r²SCAN gives bismuth manganite (BiMnO3) in C2/c, monoclinic (spins alternating (100) planes) a mass per unit volume of 8.518 g cm⁻³ and a mean nearest-neighbour distance of 2.000 Å. In experiments on BiMnO3 (perovskite), the density is 8.43 g/cm³ (from unit-cell volume).
HSE12s predicts that Mg5Zn in Pmma, orthorhombic has a calculated VBM–CBM gap of 0.0 eV.
MACE-MPA-0 (machine-learned potential) predicts that La4RhLi2In in R-3m, rhombohedral has a C44 of 12.75 GPa and a VRH Poisson's ratio of 0.413.
r²SCAN predicts that Nb4PbGaC2 in P-6m2 has a formation enthalpy of -0.5 eV atom⁻¹.
TASK gives Mg4CdZnS6 in P2/m, monoclinic (at 2 GPa) a reciprocal of the direction-averaged inverse hole effective mass of 0.801 m_0.
GW (G₀W₀@r2SCAN) gives Cd4Zn2S3Te3 in Cm, monoclinic (-1% biaxial strain in the (001) plane) a calculated VBM–CBM gap of 1.1 eV.
r²SCAN predicts that Mn2Ag2AsS6 in C2/m (spins ferromagnetic) has a magnetization M of 0.6 μ_B/atom.
EAM (force field) gives CoPt7 in Fm-3m a compression modulus of 290 GPa.
PBEsol+D3(BJ) gives Ga2SnI6 in R3 (remark: doubtful: it includes the strain energy of another functional's geometry) a formation enthalpy of -0.9 eV atom⁻¹.
HSE predicts that CrCo2 in Cmcm, orthorhombic (-2% biaxial strain in the (001) plane) has a N(E) within ~0.2 eV of EF of 0.596 states/eV per atom, an E(ε) − E(0) of 16.96 meV per atom and an average in-plane stress (tensile positive) of -14.35 GPa.
r²SCAN predicts that MnZnF4 in Pnc2, orthorhombic (remark: not the ground state) has a compression modulus of 96 GPa.
GGA-PBEsol gives CdZn4O5 in I4/mmm (-2% biaxial strain in the (001) plane) a volume of 10 Å3/atom.